{"formula": "Ni7Sn8", "sg": "P2/m", "xc": "r²SCAN", "lattice parameter a [angstrom]": 5.177, "cell parameter along the b axis [angstrom]": 4.070, "cell length c [angstrom]": 12.34}